Within BLYP, Cr$_2$SiMoC$_4$ (space group P3m1, trigonal) is found to have a near-Fermi-level density of states (DOS, window half-width ≈ 0.2 eV) of 0.593 states/eV per atom, a spin polarization around the Fermi energy of 25.53 % and a largest atomic spin magnetic moment of 1.935 μ_B.